[MACE-MPA-0 (machine-learned potential)] Sc3Ir3BGe2 (space group P31m), neutral B-on-Ge antisite, 27-atom cell, from the pure elements: formation energy = 1.00 eV
[PET-OMat-S (machine-learned potential)] CoNi2Ga6 (space group P-3m1, #164), neutral missing nickel atom (VNi), 36-atom host supercell, chemical potentials taken from the elemental phases: formation energy = 0.92 eV
[LDA] TiMo2Al2 (space group P4/mbm, #127), neutral boron interstitial (B_{i}), 30-atom host supercell, chemical potentials taken from the elemental phases (remark: doubtful: it includes the strain energy of another functional's geometry): formation energy = -0.19 eV
[r²SCAN] calcium stannate (CaSnO3) (space group P2_1/c, #14), neutral tin self-interstitial (Sn_{i}), 40-atom host supercell, chemical potentials taken from the elemental phases (remark: doubtful: it includes the strain energy of another functional's geometry): formation energy = 6.13 eV
[r²SCAN] Ni2SeS3, neutral missing nickel atom (VNi) (next to 6 S) in a sheet, 36-atom host supercell, chemical potentials taken from the elemental phases: formation energy = 2.92 eV
[MACE-MPA-0 (machine-learned potential)] YScGe2O7 (space group C2, #5), neutral missing oxygen atom (VO) (site 2 of 4), 33-atom host supercell, chemical potentials taken from the elemental phases: formation energy = 4.16 eV
[r²SCAN+SOC] WInO4 (space group Cmmm, #65), neutral indium-on-tungsten antisite defect (InW), 24-atom host supercell, chemical potentials taken from the elemental phases: formation energy = 0.32 eV
[GGA-PBEsol] TaWCN (space group P-6m2, #187), neutral missing nitrogen atom (VN), 32-atom host supercell, chemical potentials taken from the elemental phases: formation energy = 4.00 eV